Nb5Pd intermetallic (space group Cmmm) by rSCAN -> DOS within ~0.2 eV of EF 0.814 states/eV per atom
1T-NbSe2 (space group P-3m1) by HSE06+D3(BJ) -> DOS within ~0.2 eV of EF 0.498 states/eV per atom, mean magnitude of the group velocity on the Fermi surface 5.421 10⁵ m/s
CoNb6 (space group I4/mmm) by DFT (r2SCAN) -> DOS within ~0.2 eV of EF 1.027 states/eV per atom
In5Sn2 intermetallic (space group C2/m), +1.5% uniaxial strain along [100], other dimensions held by DFT (r2SCAN) (remark: doubtful) -> DOS within ~0.2 eV of EF 0.442 states/eV per atom
V2GaSi (space group P63/mmc) by r2SCAN+rVV10 -> DOS within ~0.2 eV of EF 0.838 states/eV per atom
MnFe2Ni intermetallic (space group P4/mmm), +0.8% biaxial strain in the (001) plane by vdW-DF-cx (remark: doubtful) -> DOS within ~0.2 eV of EF 1.097 states/eV per atom, mean magnitude of the group velocity on the Fermi surface 3.009 10⁵ m/s, near-EF spin polarization 9.75 %, maximum spin magnetic moment on a single atom 1.826 μ_B
CoNi2 intermetallic (space group Cmcm) by DFT (r2SCAN) -> DOS within ~0.2 eV of EF 0.895 states/eV per atom, near-EF spin polarization -69.31 %, Voigt–Reuss–Hill shear modulus 94.71 GPa, aggregate Young's modulus Y (VRH) 248.2 GPa, maximum spin magnetic moment on a single atom 2.011 μ_B, Poisson's ratio from the Hill-averaged bulk and shear moduli 0.310
B2 PtAl (space group Pm-3m) by DFT (r2SCAN) -> DOS within ~0.2 eV of EF 0.317 states/eV per atom, mean magnitude of the group velocity on the Fermi surface 9.935 10⁵ m/s
Hf5TaAg2 intermetallic (space group P-4m2), +2.4% uniaxial strain along [001], other dimensions held by DFT (r2SCAN) -> DOS within ~0.2 eV of EF 0.877 states/eV per atom, elastic strain energy 8.815 meV per atom, uniaxial stress (tension positive) 5.710 GPa
B1 InAs by BLYP -> DOS within ~0.2 eV of EF 0.715 states/eV per atom, mean magnitude of the group velocity on the Fermi surface 7.222 10⁵ m/s
VTiNbS6 (vanadium titanium niobium sulfide) (space group Cm), -2.25% uniaxial strain along [010] by rev-vdW-DF2 -> DOS within ~0.2 eV of EF 0.569 states/eV per atom, near-EF spin polarization 9.37 %, maximum spin magnetic moment on a single atom 0.879 μ_B, elastic strain energy 4.678 meV per atom, uniaxial stress (tension positive) -3.518 GPa
L12 Pt3Ag (space group Pm-3m), -1% uniaxial strain along [110] by DFT (PBEsol) (remark: doubtful) -> DOS within ~0.2 eV of EF 0.911 states/eV per atom
NbPbAs (niobium lead arsenide) (space group P4/nmm) by vdW-DF-C09 -> DOS within ~0.2 eV of EF 0.528 states/eV per atom
Cd4SnSe5 (cadmium tin selenide) (space group I4/mmm), +1.5% uniaxial strain along [110], other dimensions held by DFT (PBEsol) -> DOS within ~0.2 eV of EF 0.169 states/eV per atom, elastic strain energy 1.546 meV per atom, uniaxial stress (tension positive) 1.648 GPa
Al3Cu4 intermetallic (space group I4/mmm) by rVV10 -> DOS within ~0.2 eV of EF 0.201 states/eV per atom
infinite-layer SrNiO2 by v2-sregTM -> DOS within ~0.2 eV of EF 0.513 states/eV per atom, mean magnitude of the group velocity on the Fermi surface 2.433 10⁵ m/s, near-EF spin polarization -54.39 %, maximum spin magnetic moment on a single atom 0.495 μ_B
Re5Ga intermetallic (space group Cmmm) by WC -> DOS within ~0.2 eV of EF 0.954 states/eV per atom
NiAs-type AlAs, +2% biaxial strain in the (0001) plane, other dimensions held by DFT (r2SCAN) -> DOS within ~0.2 eV of EF 0.139 states/eV per atom, elastic strain energy 9.314 meV per atom, ⟨σ∥⟩ (tension positive) 4.011 GPa
CrIrPd6 intermetallic (space group P4/mmm) by DFT (r2SCAN) (remark: doubtful) -> DOS within ~0.2 eV of EF 1.066 states/eV per atom, near-EF spin polarization 42.60 %, maximum spin magnetic moment on a single atom 3.487 μ_B
TiFe3Al2 intermetallic (space group P4/mmm), -1.2% biaxial strain in the (001) plane by MN15-L (remark: doubtful) -> DOS within ~0.2 eV of EF 1.030 states/eV per atom, near-EF spin polarization -69.25 %, maximum spin magnetic moment on a single atom 2.496 μ_B
Nb2V3Mo intermetallic (space group R-3m), on the lattice of Nb2Cr3Mo by hybrid DFT (HSE06) -> DOS within ~0.2 eV of EF 0.384 states/eV per atom
CsAuF4 (cesium gold fluoride) (space group P4/mmm) by HSE03 -> DOS within ~0.2 eV of EF 0.102 states/eV per atom
Ti3Ru4Zn intermetallic (space group R-3m) by hybrid DFT (HSE06) -> DOS within ~0.2 eV of EF 0.438 states/eV per atom
Al5N3PAs (space group Imm2) by DFT (PBEsol) -> DOS within ~0.2 eV of EF 0.052 states/eV per atom